First-principles data

formula; space group; case; theory; result
Cd2HgSeTe2; P3m1; -; PET-OMAD-S (machine-learned potential); "elastic stiffness coefficient c44 11.75 GPa; VRH Poisson's ratio 0.355; polycrystalline longitudinal sound velocity 3.082 km/s; transverse wave speed cT in a polycrystalline solid 1.462 km/s; θD^el 153.8 K"
MgO; -; slab model of the (10-10) surface, ≈14 Å thick, Mg → Cd substitution at the outermost Mg sites; LDA; ionization potential (IP) 5.83 eV
ordered Si0.5Ge0.5; Cm, monoclinic; neutral vacant Si site (VSi) (site 6 of 6), 36-atom host supercell, Ge-rich regime; PET-MAD-S 1.6 (machine-learned potential); formation energy E_f 3.66 eV
VO2; Pnma, orthorhombic; -; PBE; largest single-site spin moment (m_max) 1.049 μ_B